Calculated properties

crystal	symmetry	case	theory	remark	result
Si2CN4	Aea2	Ba on C's site	r2SCAN	this charge state isn't settled	distance from the Ba atom to its nearest neighbour, N (charge +4) 2.83 Å; displacement of the Ba atom from the lattice site (charge +4) 2.12 Å; distance from the Ba atom to its nearest neighbour, N (charge +3) 2.75 Å; displacement of the Ba atom from the lattice site (charge +3) 2.17 Å; distance from the Ba atom to its nearest neighbour, N (charge +2) 2.67 Å; displacement of the Ba atom from the lattice site (charge +2) 2.41 Å
ordered Sc₀.₁₂₅Al₀.₈₇₅N	Cm, monoclinic	Ba_Al center, ordered alloy, Wyckoff position 2a, coordinated by 4 N at an average distance of 1.91 Å	DD-RSH-CAM	-	distance from the Ba atom to its nearest neighbour, N (charge +3) 2.40 Å; displacement of the Ba atom from the lattice site (charge +3) 0.03 Å; distance from the Ba atom to its nearest neighbour, N (charge +2) 2.40 Å; displacement of the Ba atom from the lattice site (charge +2) 0.15 Å; distance from the Ba atom to its nearest neighbour, N (charge +1) 2.38 Å; displacement of the Ba atom from the lattice site (charge +1) 0.18 Å